With DFT-PBEsol, we obtain for monoclinic Cr₃Mo₂WB₆ [#5] an elastic Debye temperature θD of 764.1 K.
With MACE-MPA-0 (machine-learned potential), we obtain for orthorhombic In₅N₂P₂As [#44] an elastic Debye temperature θD of 269.5 K.